Computed values

Q: What does harmonic transition-state theory on r2SCAN+rVV10//rev-vdW-DF2 give for the reaction Rh(MeCp)(chd)* + O* → Rh(cyclo[CH2CHCHCHCHCH])(MeCp)* + OH* on Rh(111) (chd: 1,3-cyclohexadiene) (remark: the same calculation in rev-vdW-DF2 missed its lab check on barriers; an adsorbate's ring lies on the surface, and has nearly left its metal; the slab's lower magnetic state isn't used)?
A: The log10 of the site-normalized backward rate constant in s⁻¹ at unit coverages, 300 °C is -18.3.

Q: What does r2SCAN ΔSCF on HSE06 geometries give for an O atom (bonded to 2 Zr at 2.04 to 2.12 Å and 1 Hf at 2.21 Å; 3.5 Å from the defect's centre; 1.3 Å into the amorphous Hf0.5Zr0.5O2 from the interface) at an O vacancy (charge +2; 2.7 Å into the amorphous Hf0.5Zr0.5O2 from the interface) in a stack of amorphous SiO2 with an amorphous Hf0.5Zr0.5O2 overlayer (remark: atoms' shifts narrowly missed their lab check; one small model of the interface; includes a wider rearrangement of the stack; atoms move off their sites)?
A: The O 1s binding energy shift relative to the average inside the defect-free amorphous Hf0.5Zr0.5O2 is 0.80 eV.

Task: estimate the r2SCAN+rVV10 result for the band of the skeletal bend at CH bonded to two C and Ru (the higher in wavenumber of 2 such; one mode per cell) at the reacting site after the step Ru(EtCp)2 → C14H17Ru* + H* (Ru(EtCp)2 dissociates at a C-H bond of an ethyl's CH3) on bare Ir(111) (1.0 nm² cell) (remark: such values missed their lab check in r2SCAN+rVV10; the product may have lower forms).
Answer: band position (harmonic approximation) 910 cm-1

Task: estimate the HSE06-D3//r2SCAN+rVV10 result for adsorbed GeCl4 on a bare monoclinic HfO2 (-111) surface (coverage 0.76 per nm², reacted: split into GeCl3 (on Hf and O) and Cl (on Hf), 1 Ge-Cl bond opened) (remark: not checked against measurements; other products may be lower).
Answer: reactive adsorption energy from the gas (negative if exothermic) -2.68 eV

Task: estimate the HSE06 ΔSCF on r2SCAN+rVV10 geometries result for a surface O atom (bonded to 2 H and Ga; donating 2 H bonds to O; 0.1 Å below the adsorbate-free surface's top heavy atom) beside the adsorbed product of the step O-H* + Si2Cl6 → O-Si(SiCl3)Cl2* + HCl (SiCl3 = trichlorosilyl) on GaN(0001), with OH on three in four of the top Ga atoms and H2O on the rest (coverage 0.95 per nm²) (remark: its lab check passed, but had no case like this; the slab has an unscreened polarization field; the surface is metastable, as it has a lower form; the slab's own field lowers the top's lines by roughly 0.2 eV against the substrate's; the product may have lower forms).
Answer: binding energy Eb of the oxygen 1s level with respect to the vacuum level of the surface without adsorbates (calibrated to one measured line) 538.10 eV

Q: What does r2SCAN+rVV10 give for a free-standing GeO2(110) thin film (rutile, P42/mnm, 6 cation layers) (2×1 cell, bare, doped with 2 N for O and 1 O vacancy per 36 Å² cell, dopants in the middle layers) (remark: not checked against measurements)?
A: The average number of cation neighbors of N is 3, the average bond length d_avg at the N site is 1.790 Å, the mean N Bader charge is -1.58 e, the minimum N–N separation is 3.54 Å, the minimum N–oxygen vacancy separation is 2.15 Å and the average change in bond vectors far from the dopants is 0.01 Å.

Q: What does HSE06 give for a defect pair of a F-on-O substitution and a Mg-on-Si substitution (F_O–Mg_Si) in quartz (SiO2) in P3221 (net spin 1 μB at charge 0 and 0 μB at charge -1)?
A: The (0/−) level relative to the valence band maximum is 1.93 eV and the (0/−) level's depth below the conduction band minimum is 5.90 eV.

Task: estimate the harmonic transition-state theory on optB88-vdW//rev-vdW-DF2 result for the reaction AlCpCl2* → AlCpCl* + Cl* on Al-terminated NiAl(100) (remark: the same calculation in rev-vdW-DF2 missed its lab check on barriers; an adsorbate's ring lies on the surface, and has nearly left its metal).
Answer: lg(k_fwd/s⁻¹) at 200 °C 9.3, lg(k_fwd/s⁻¹) at 300 °C 9.9, lg(k_fwd/s⁻¹) at 400 °C 10.3 and log10 of the site-normalized backward rate constant in s⁻¹ at unit coverages, 300 °C 8.6

Task: estimate the r2SCAN+rVV10//rev-vdW-DF2 result for (CH3)2NNH2* → N(CH3)2* + NH2* on NH-precovered Mo(110) (10.7 NH/nm²) (1.12 nm² cell) (remark: the same calculation in rev-vdW-DF2 missed its lab check on clean surfaces' barriers; it binds differently on the clean surface; further bonds break past the saddle).
Answer: ΔΔE_TS (covered − clean, each vs. gas phase) 1.59 eV

Q: What does RPBE//r2SCAN+rVV10 give for the reaction AsH3(g) → AsH2* + H* (dissociative adsorption; AsH2 goes to the In atom and H to the As atom) at two bonded surface atoms (bare In and bare As) on clean (110) face of InAs (1.57 nm² cell) (remark: r2SCAN+rVV10 missed its lab check on barriers)?
A: The Ea (relative to the adsorbed state) is 1.17 eV, the energy of the transition state above the separated reactants is 1.13 eV and the reverse reaction barrier is 1.27 eV.

Q: What does r2SCAN+rVV10 give for the etch step (*Si)(*SiH)2Si(NH2) + HF(g) → (*Si)(*SiH)SiF(NH2) + *SiH2 (HF breaking the Si-Si chain bond) on Si(110) with a monolayer of H (one on each outermost Si atom) (1.25 nm² cell)?
A: The ZPE correction to Ea (adsorbed state → TS) is -0.14 eV, the transition-state ZPVE relative to that of the separated reactants is -0.04 eV, the zero-point contribution to the adsorption energy of the reactant is 0.1 eV and the zero-point vibrational energy (ZPVE) contribution to the reaction energy from isolated reactants to product is 0.06 eV.

Task: estimate the r2SCAN+rVV10 result for SiH2Cl2 adsorbed on H-terminated 4H-SiC(000-1), with one H on each top C atom (coverage 1.02 per nm², intact) (remark: not checked against measurements).
Answer: E_slab+ads − E_slab − E_ads,free -0.29 eV